Calculated properties

gaseous CoOI⁻, anion of: iodooxocobalt | ωB97M-V//ωB97X-D3(BJ) | spin multiplicity of the ground state: 4